Task: estimate the r2SCAN meta-GGA result for the (100) surface plane of RaZnPF (P4/nmm, no. 129) (t_film = 8.3 Å).
Answer: surface energy per unit area 0.6 J/m²

Task: estimate the HSE06 hybrid DFT result for neutral antisite Sb on the P sublattice (site 2 of 3) in Ga₆P₃As₂Sb (Pmm2, no. 25) (24-atom simulation cell, with respect to the elemental phases) (remark: doubtful: it includes the strain energy of another functional's geometry).
Answer: defect formation energy 0.8 eV

Task: estimate the DFT (PBEsol) result for the (11-20) surface plane of PtPd₂Ge₄ (R-3m, no. 166) (t_film = 3.9 Å).
Answer: surface energy per unit area 1.0 J/m²

Task: estimate the DFT (PBEsol) result for Zr substituting for Ti (site 2 of 2) in Ti₃GaO (Cmcm, no. 63) (1/18 substitution).
Answer: substitution energy E_sub 0.4 eV

Task: estimate the DFT-LDA result for the (010) surface plane of Sc₂AlNbO₇ (Cm, no. 8) (t_film = 13.3 Å).
Answer: electron affinity (EA) 2.7 eV

Task: estimate the HSE06 hybrid DFT result for Pd substituting for Ni (site 1 of 2) in HfTaNi₆ (P-6m2, no. 187) (1/18 substitution).
Answer: substitution energy E_sub -0.3 eV

Q: What does SevenNet-0 (machine-learned potential) give for Zr₄H₃F (I-42m, no. 121)?
A: The average volume per atom is 14 A^3/atom.

Task: estimate the HSE06 hybrid DFT result for Sc3IrRh2Sn3 (P-62m).
Answer: computed energy gap 0.0 eV